| compound | space group | functional | result |
|---|---|---|---|
| TbFe4Al8 | I4/mmm | r2SCAN meta-GGA | maximum ρλ over the transport axes 25.8 ×10⁻¹⁶ Ω m²; current spin polarisation P 19 % |
| CaFeAgP | P4/nmm | r2SCAN meta-GGA | maximum ρλ over the transport axes 54.8 ×10⁻¹⁶ Ω m² |
| La2Rh3GeSi4 | P-4m2 | r2SCAN meta-GGA | maximum ρλ over the transport axes 61.1 ×10⁻¹⁶ Ω m² |
| ErCoSn | Pnma | r2SCAN meta-GGA | maximum ρλ over the transport axes 43.7 ×10⁻¹⁶ Ω m² |
| Th2CuC2 | I4/mmm | r2SCAN meta-GGA | maximum ρλ over the transport axes 19.0 ×10⁻¹⁶ Ω m² |
| Ni6Cu5Sb | P2/m | r2SCAN meta-GGA | maximum ρλ over the transport axes 14.9 ×10⁻¹⁶ Ω m² |
| Ni2RhCu | P4/mmm | r2SCAN meta-GGA | maximum ρλ over the transport axes 10.1 ×10⁻¹⁶ Ω m²; current spin polarisation P 33 % |
| diiron silicide | P-62m | r2SCAN meta-GGA | maximum ρλ over the transport axes 29.8 ×10⁻¹⁶ Ω m²; current spin polarisation P 59 % |
| Hf3NbFe8 | R3m | r2SCAN meta-GGA | maximum ρλ over the transport axes 16.6 ×10⁻¹⁶ Ω m²; current spin polarisation P 9 % |
| CaMg3Cu | Cmmm | r2SCAN meta-GGA | maximum ρλ over the transport axes 18.3 ×10⁻¹⁶ Ω m² |
| Y5CuAl4 | P4/mmm | r2SCAN meta-GGA | maximum ρλ over the transport axes 42.9 ×10⁻¹⁶ Ω m² |
| Y2TiPd3Ga4 | P-4m2 | r2SCAN meta-GGA | maximum ρλ over the transport axes 22.5 ×10⁻¹⁶ Ω m² |
| tetraberyllium boride | P4/nmm | r2SCAN meta-GGA | maximum ρλ over the transport axes 26.2 ×10⁻¹⁶ Ω m² |
| V12Si3P | Pmmm | r2SCAN meta-GGA | maximum ρλ over the transport axes 12.2 ×10⁻¹⁶ Ω m²; current spin polarisation P -21 % |
| Pd8BiP2 | C2/m | r2SCAN meta-GGA | maximum ρλ over the transport axes 22.6 ×10⁻¹⁶ Ω m² |
| zirconium disilicide | Fddd | r2SCAN meta-GGA | maximum ρλ over the transport axes 15.2 ×10⁻¹⁶ Ω m² |
| YMg3Ag2 | C2/m | r2SCAN meta-GGA | maximum ρλ over the transport axes 22.5 ×10⁻¹⁶ Ω m² |
| Na3Cr2PaTe6 | C2/m | r2SCAN+rVV10 | maximum ρλ over the transport axes 651 ×10⁻¹⁶ Ω m²; current spin polarisation P 100 % |
| In2Ga3 | R-3m | r2SCAN meta-GGA | maximum ρλ over the transport axes 11.3 ×10⁻¹⁶ Ω m² |
| Pd2PtZn6 | C2/c | r2SCAN meta-GGA | maximum ρλ over the transport axes 24.7 ×10⁻¹⁶ Ω m² |
| SrMg6Ni6 | Immm | r2SCAN meta-GGA | maximum ρλ over the transport axes 17.3 ×10⁻¹⁶ Ω m² |
| tantalum diphosphide | C2/m | r2SCAN meta-GGA | maximum ρλ over the transport axes 237 ×10⁻¹⁶ Ω m² |
| ScZrCu6 | Pmm2 | r2SCAN meta-GGA | maximum ρλ over the transport axes 18.8 ×10⁻¹⁶ Ω m² |
| BiAuTe | P3m1 | r2SCAN+rVV10 | maximum ρλ over the transport axes 17.8 ×10⁻¹⁶ Ω m² |